HSE06 predicts that germanium adatom on free-standing monolayer hexagonal BN (remark: lacks dispersion, which matters here; such sites, shapes and spins missed their lab check) has a nearest-neighbor Ge–B distance in charge state -1 of 3.55 Å and a Bader charge on Ge (q = -1) of -0.83 e.